When Ba14Sn3As12 (R3, no. 146) is calculated with r2SCAN+rVV10, the shear modulus is 21.7 GPa, the Young's modulus is 54.2 GPa, the Poisson ratio is 0.25, the density is 5.41 g/cm³, the hydrostatic bulk modulus is 35.9 GPa and the universal anisotropy index is 0.13. When MgFe2SnO6 (R3) is calculated with r2SCAN+U, the shear modulus is 88.0 GPa, the Young's modulus is 228 GPa, the Poisson ratio is 0.30, the density is 5.44 g/cm³, the hydrostatic bulk modulus is 187 GPa and the universal anisotropy index is 0.13.